When Si at the B position complexed with Be at the B position in h-BN (P63/mmc) (in the +1 charge state with spin 1/2, roughly C1 point symmetry, at the measured lattice) is calculated with hybrid DFT (HSE06), the net spin on all the B atoms is -0.06 electrons, the net spin on all the Be atoms is 0.00 electrons, the net spin on all the N atoms is 1.06 electrons and the net spin on all the Si atoms is 0.00 electrons.

We ran PBEsol on HSE06 geometries on antisite C on the Si sublattice complexed with B at the Si position in 3C-CSi (3C polytype, charge state 0, S = 1/2, approximately Cs symmetry) and found that its net spin on all the B atoms is 0.03 electrons, its net spin on all the C atoms is 0.89 electrons and its net spin on all the Si atoms is 0.08 electrons.